First-principles data

Formula, Space group, Case, Functional, Remark, Result, lab value
Mg₂K₃F₇, I4/mmm, -, PET-MAD-S 1.6 (machine-learned potential), -, mean atomic volume 14 Å³ per atom, -
HgAuCsS₂, Cmme, -, DFT (r2SCAN), doubtful, hole eff. mass (directional harmonic avg.) 0.863 m_e, -
C₂H₄N₂Se₂, P2₁/c, -, rVV10, -, mean atomic volume 14 Å³ per atom, -
Ga₂Ru₄MnMg, P4/mmm, -, r2SCAN+rVV10, doubtful, calculated band gap Eg 0.0 eV, -
Sc₂RuBi₃O₉, P3̄m1, -, DFT (PBEsol), without LO-TO splitting, highest Γ-point phonon frequency 781 cm-1, -
SnGePb10, P3m1, -, DFT (r2SCAN), -, enthalpy of formation 0.2 eV atom⁻¹, -
Ga₄Ni₂LuDy, Amm2, -, MACE-MPA-0 (machine-learned potential), not the ground state, mean atomic volume 17 Å³ per atom, -
SrBaH₂Br₄, P1, "67% unlike-species pairs, P1 ordering", DFT (LDA), doubtful: it includes the strain energy of another functional's geometry, energy relative to the Pm ordering 2.349 meV/atom, -
NbCsCl₃, P6₃/mmc, -, MACE-MPA-0 (machine-learned potential), doubtful: it relaxed to a cell whose proportions differ from the given one's by over 8%, Hill-averaged shear modulus GH 6.56 GPa; Young's modulus (Voigt–Reuss–Hill average) 17.12 GPa; C11 21.06 GPa; C12 11.01 GPa; C13 8.99 GPa; C33 32.29 GPa, -
xenon (Xe), Fm3̄m, -, HSE06+BSE, -, binding energy of the lowest Q = 0 exciton 1.559 eV; photon energy of the first optically allowed exciton resonance 5.824 eV; refractive index at λ = 589 nm from the Bethe–Salpeter equation 1.602, "Xe (solid, Fm-3m): exciton binding energy 1 eV (Frenkel exciton, gap minus lowest exciton energy), refractive index 1.443 (at 546.1 nm, solid at the triple point)"
Sc4FeAl3, P4/mmm, +0.8% biaxial strain in the (001) plane, OFR2, -, mean atomic volume 18 Å³ per atom, -
ordered MoSe₁.₅Te₀.₅, P1̄, "46% unlike-species pairs, P1̄ ordering", DFT (r2SCAN), -, "near-Fermi-level density of states (DOS, window half-width ≈ 0.4 eV) 0.262 states/eV per atom", -
magnetite (Fe3O4), Fd-3m, -, DFT (PBEsol), -, magnetization M 0.6 μ_B/atom, "saturation moment per atom 0.586 μB (magnetite, 0 K)"
AlInPAs, I4₁md, -, DFT (r2SCAN), -, enthalpy of formation -0.2 eV atom⁻¹, -
Cu8Ag3, C2/m, -, SevenNet-0 (machine-learned potential), -, Hill-averaged shear modulus GH 30.99 GPa; Young's modulus (Voigt–Reuss–Hill average) 85.51 GPa; Poisson's ratio (Hill) 0.380; longitudinal acoustic velocity (polycrystalline average) 4.148 km s⁻¹; polycrystalline transverse sound velocity 1.827 km s⁻¹; Debye temperature (elastic) 257.7 K, -
La6GdSe8, Fm-3m, -1.2% biaxial strain in the (001) plane, DFT (r2SCAN), -, calculated band gap Eg 0.0 eV, -
Ir₁₀WV, Imm2, -, optB88-vdW, doubtful: it includes the strain energy of another functional's geometry, enthalpy of formation -0.2 eV atom⁻¹, -
Pt₁₃Cr₃, Amm2, -, hybrid DFT (HSE06), not the ground state; doubtful: it includes the strain energy of another functional's geometry, enthalpy of formation -0.2 eV atom⁻¹, -
SrTiV2O8, P-3, on the lattice of SrGeV2O8, DFT (PBEsol), -, electron effective mass 1.27 m_e, -
aluminium trichloride (AlCl₃), P2₁/c, at a pressure of 8 GPa, evGW0@PBEsol, -, calculated minimum vertical band gap 6.751 eV, -
C₂₀H₈N₂S₄, P2₁/c, -, HSE06+D3, -, calculated band gap Eg 2.7 eV, -
CoHoC, P4₂/mmc, at a pressure of 5 GPa, DFT (r2SCAN), -, magnetization M 1.6 μ_B/atom, -
Al₄Ir₅Hf, P4/mmm, -, DFT (PBEsol), -, enthalpy of formation -1.0 eV atom⁻¹, -
InPtTi, P6̄2m, -, DFT (PBEsol), -, ρ_calc 11.44 g cm⁻³; average nearest-neighbour interatomic distance 2.726 angstrom; lattice parameter a 7.474 angstrom; c lattice constant 3.220 angstrom; average nearest-neighbor distance at the 11-coordinate Ti site 2.933 angstrom, -